{"formula": "HfZrO4", "sg": "Pc", "case": "Sc on Hf's site next to Sc on Hf's site, an ordered alloy", "xc": "PBE0", "transition level above valence band (0/-2) [eV]": 1.72}
{"formula": "Li2HfO3", "sg": "C2/c, #15", "case": "neodymium substitutional on lithium, site 4e at 0 0.24 0.25", "xc": "HSE06", "remark": "4f levels left out", "transition level above valence band (+2/+1) [eV]": 5.09, "transition level below conduction band (+2/+1) [eV]": 0.93, "transition level above valence band (+1/0) [eV]": 5.29, "transition level below conduction band (+1/0) [eV]": 0.73, "transition level above valence band (0/-1) [eV]": 5.72, "transition level below conduction band (0/-1) [eV]": 0.30}
{"formula": "InAlSb2", "sg": "R3m, #160", "case": "carbon substitutional on antimony, site 3a at 0 0 0.62", "xc": "HSE06", "transition level above valence band (0/-1) [eV]": 0.03, "transition level below conduction band (0/-1) [eV]": 1.13}
{"formula": "defect chalcopyrite ZnAl2Se4", "case": "magnesium substitutional on aluminum, site 2b at 0 0 0.5", "xc": "r2SCAN with HSE06 band edges", "remark": "further charges may be stable", "transition level above valence band (0/-1) [eV]": 0.79, "transition level below conduction band (0/-1) [eV]": 2.51}
{"formula": "CaTi2O5", "sg": "Pbam, #55", "case": "calcium self-interstitial", "xc": "r2SCAN with HSE06 band edges", "remark": "further charges may be stable", "transition level above valence band (+2/+1) [eV]": 3.59, "transition level below conduction band (+2/+1) [eV]": 0.70}
{"formula": "wurtzite GaN", "case": "magnesium–magnesium complex (Mg_Ga–Mg_Ga)", "xc": "HSE06", "transition level above valence band (-1/-2) [eV]": 0.89, "transition level below conduction band (-1/-2) [eV]": 2.31}
{"formula": "cubic Sc2O3", "sg": "Ia-3, #206", "case": "fluorine–vacancy complex (F_O–V_Sc)", "xc": "HSE06", "remark": "at or just beyond a band edge in HSE06", "transition level above valence band (-2/-4) [eV]": 5.96, "transition level below conduction band (-2/-4) [eV]": -0.26}
{"formula": "ZnP2S6", "sg": "C2/c, #15", "case": "fluorine substitutional on sulfur, site 8f at 0.11 0.09 0.59", "xc": "r2SCAN with HSE06 band edges", "transition level above valence band (+1/-1) [eV]": 1.80, "transition level below conduction band (+1/-1) [eV]": 1.25}
{"formula": "topaz-type Al2GeO4F2", "case": "germanium-on-aluminum antisite defect", "xc": "HSE06", "transition level above valence band (+1/-1) [eV]": 5.21, "transition level below conduction band (+1/-1) [eV]": 1.26}
{"formula": "anatase TiO2", "case": "strontium substitutional on titanium", "xc": "r2SCAN with HSE06 band edges", "remark": "further charges may be stable", "transition level above valence band (0/-2) [eV]": 1.50, "transition level below conduction band (0/-2) [eV]": 2.14}
{"formula": "Bi3SbTe6", "sg": "R-3m", "case": "F on Te's site, site 3a at 0 0 0", "xc": "r2SCAN+rVV10 with HSE06 band edges", "transition level above valence band (+1/-1) [eV]": 0.56, "transition level below conduction band (+1/-1) [eV]": 0.15}
{"formula": "K3Ag3As2", "sg": "R-3m, #166", "case": "potassium monovacancy, site 3a at 0 0 0", "xc": "HSE06", "transition level above valence band (0/-1) [eV]": 0.08, "transition level below conduction band (0/-1) [eV]": 1.56}